DFT results

At the SevenNet-l3i5 (machine-learned potential) level, a C-for-N substitution in cubic uranium dinitride (space group Fm-3m) (on 1 of 32 sublattice sites) shows a substitution energy of 3.07 eV. According to DFT (PBEsol), Mn substituting for Ta (site 2 of 2) in TaZn3 (space group P63/mmc) (1 in 12) has a substitution energy of 0.73 eV. At the PET-OMAD-S (machine-learned potential) level, an Ag-for-Ge substitution in trigonal GeS₇Sb₄ (space group P-3m1) (on 1 of 4 sublattice sites) (remark: doubtful: it includes the strain energy of another functional's geometry) shows a substitution energy of 0.17 eV. At the vdW-DF2 level, a Cu-for-Fe substitution in tetragonal Fe₂MnNSn (space group P4/mmm) (on 1 of 12 sublattice sites) (remark: doubtful: it includes the strain energy of another functional's geometry) shows a substitution energy of 1.32 eV. According to r²SCAN+D3(BJ)-ATM, a K-for-Y substitution in M-yttrium tantalate (on 1 of 8 sublattice sites) has a substitution energy of 10.72 eV. At the r2SCAN meta-GGA level, a Nb-for-Ge substitution in β-molybdenum digermanide (space group I4/mmm) (on 1 of 18 sublattice sites) shows a substitution energy of 1.19 eV. At the HSE06 hybrid DFT level, a Mg-for-Ag substitution in tetragonal AgBa₅ (space group P4/mmm) (on 1 of 4 sublattice sites) shows a substitution energy of 0.38 eV. According to r²SCAN+SOC, a Hg-for-Ga substitution in cubic CoGaRhZn (space group F-43m) (on 1 of 8 sublattice sites) (remark: doubtful) has a substitution energy of 2.25 eV. According to DFT (PBEsol), a Bi-for-Y substitution in rhombohedral ClHYZr (space group R3m) (on 1 of 7 sublattice sites) has a substitution energy of -1.12 eV. At the HSE06 hybrid DFT level, a W-for-Mo substitution in rhombohedral Cr₃FeMo₂ (space group R-3m) (on 1 of 8 sublattice sites) shows a substitution energy of -0.12 eV. According to PET-OMat-S (machine-learned potential), a Nb-for-Ta substitution (next to 2 Ir and 6 W) in orthorhombic IrTa₄W₃ (space group Pmmm) (on 1 of 16 sublattice sites) has a substitution energy of 0.21 eV. At the HSE06 hybrid DFT level, Pb substituting for Al (4-fold site) in CaPtAl4 (space group P21/m) (1 in 16) (remark: doubtful: it includes the strain energy of another functional's geometry) shows a substitution energy of 1.41 eV. According to HSE06 hybrid DFT, a Mo-for-Ti substitution in cubic Ba₂FeO₆Ti (space group Fm-3m) (on 1 of 4 sublattice sites) (remark: doubtful: it includes the strain energy of another functional's geometry) has a substitution energy of -0.69 eV. At the r2SCAN meta-GGA level, In substituting for Cd (site 3 of 6) in Cd3SSe2 (space group P3m1) (1 in 18) shows a substitution energy of 0.92 eV. At the DFT-LDA level, an As-for-P substitution (site 2 of 3) in monoclinic CuP₃Si₂ (space group Cc) (on 1 of 18 sublattice sites) (remark: doubtful: it includes the strain energy of another functional's geometry) shows a substitution energy of 0.45 eV. According to r2SCAN meta-GGA, a Tl-for-In substitution in cubic Ga₂In₆O₈Pt (space group Fm-3m) (on 1 of 12 sublattice sites) has a substitution energy of 1.48 eV. At the DFT-LDA level, a Cd-for-In substitution in monoclinic indium niobate (space group P2/c) (on 1 of 4 sublattice sites) (remark: doubtful: it includes the strain energy of another functional's geometry) shows a substitution energy of 3.29 eV. At the OFR2 level, an Au-for-vanadium substitution in orthorhombic CaO₃V (on 1 of 8 sublattice sites) (remark: doubtful: it includes the strain energy of another functional's geometry) shows a substitution energy of 7.51 eV. At the r2SCAN meta-GGA level, an Al-for-Si substitution (next to 3 Ge, 3 Mo, 2 Si and 2 Ta) in monoclinic Ge₄Mo₃Si₄Ta (space group Pm) (on 1 of 8 sublattice sites) shows a substitution energy of 0.60 eV. At the r2SCAN meta-GGA level, a Ba-for-Rb substitution in triclinic ClIRb (space group P-1) (on 1 of 10 sublattice sites) shows a substitution energy of -2.20 eV. At the DFT (PBEsol) level, Br substituting for Se in Hf6CoSe2 (space group P31m) (1 in 6) shows a substitution energy of 2.10 eV. At the r²SCAN+D3(BJ) level, a Cl-for-Se substitution (site 7 of 8) in trigonal HfSe₈TiZr₂ (space group P3m1) (on 1 of 32 sublattice sites) shows a substitution energy of -0.42 eV. According to N12, a S-for-As substitution in tetragonal AlAs₄In₃ (space group I-42m) (on 1 of 16 sublattice sites) (remark: doubtful: it includes the strain energy of another functional's geometry) has a substitution energy of 0.10 eV. According to HSE06 hybrid DFT, a S-for-O substitution in cubic niobium monoxide (space group Pm-3m) (on 1 of 12 sublattice sites) has a substitution energy of 4.16 eV. At the DFT (PBEsol) level, a Pb-for-Ge substitution (site 2 of 2) in orthorhombic AuGe₃Sr₂ (space group Fmmm) (on 1 of 12 sublattice sites) shows a substitution energy of 0.88 eV. At the optB88-vdW level, an Y-for-Hf substitution (10-fold site) in monoclinic Ga₂Hf₂Pt (space group C2/m) (on 1 of 12 sublattice sites) (remark: doubtful: it includes the strain energy of another functional's geometry) shows a substitution energy of -0.12 eV. At the DFT (PBEsol) level, a Mo-for-W substitution in cubic Mn₄NbW (space group F-43m) (on 1 of 4 sublattice sites) shows a substitution energy of 0.06 eV. According to r²SCAN+D3(BJ)-ATM, a Pt-for-Cu substitution in tetragonal CuGa₂Rh₄Zn (space group P4/mmm) (on 1 of 4 sublattice sites) has a substitution energy of 0.66 eV. According to HSE06 hybrid DFT, Ga substituting for Sn (site 2 of 2) in a sheet of HfSn2PtSe8 (1 in 6) (remark: doubtful: it includes the strain energy of another functional's geometry) has a substitution energy of 0.69 eV. At the DFT-LDA level, a Zn-for-Mg substitution in cubic Ba₃MgO (space group Pm-3m) (on 1 of 8 sublattice sites) (remark: doubtful: it includes the strain energy of another functional's geometry) shows a substitution energy of 0.51 eV. At the DFT (PBEsol) level, a Ni-for-Rh substitution in rhombohedral InO₆RhSr₃ (space group R-3c) (on 1 of 4 sublattice sites) shows a substitution energy of 0.54 eV. At the r2SCAN meta-GGA level, Sb substituting for Se in MgZnSeTe (space group R3m) (1 in 7) shows a substitution energy of 3.21 eV.